First-principles data

Within HSE06 on r2SCAN geometries, the N knock-on in BN (space group F-43m) (E$_{PKA}$ = 29.7 eV, one run, T = 0 K, 184 atoms, CN = 4 (B), initial velocity ≈3° off [100] and 52° off the PKA→bonded neighbor vector, impact parameter b = 0.2 Å to N 3.6 Å ahead) (remark: not checked against measurements) is found to have an energy stored in the relaxed damage of 15.38 eV.